First-principles data

RbEuS2 (R-3m, #166) was studied in GGA-PBEsol, where its DOS within ~0.2 eV of EF equals 1.060 states/eV per atom, its mean magnitude of the group velocity on the Fermi surface equals 1.321 10⁵ m/s, its degree of spin polarisation around EF equals 99.99 % and its max. atomic spin moment ms equals 6.346 μB. the MnAl6Si2(10-10) surface (P-62m, #189) (17.7 Å film) was studied in BEEF-vdW, where its DOS within ~0.2 eV of EF equals 0.396 states/eV per atom. the Hf4NbZn5(101) surface (P4/mmm, #123) (9.8 Å film) was studied in GGA-PBEsol, where its DOS within ~0.2 eV of EF equals 0.913 states/eV per atom. Within HSE, the MnAu2Sn6(100) surface (Immm, #71) (9.0 Å film) is found to have a DOS within ~0.2 eV of EF of 0.391 states/eV per atom, a degree of spin polarisation around EF of -2.14 % and a max. atomic spin moment ms of 4.390 μB.